{"formula": "a-InGaZnO4 (cooling rate 3 K/ps)", "case": "O vacancy (charge +1; the missing O was bonded to 1 In, 1 Ga and 1 Zn; nearest metals In at 1.8 Å, Ga at 2.2 Å, Zn at 2.2 Å, Zn at 2.8 Å and Ga at 3.0 Å)", "xc": "r2SCAN", "remark": "not checked against measurements; a learned potential made the glass; it may ionize in a larger cell; this form is never the stable one in HSE06", "standard deviation of the whole ESR pattern from In, Ga and H hyperfine splittings [mT]": 307.2, "standard deviation of the whole ESR pattern from In, Ga and H hyperfine splittings (without the nucleus that adds most) [mT]": 25.8, "participation ratio of the spin (as a share of a cell of about 170 atoms)": 0.072}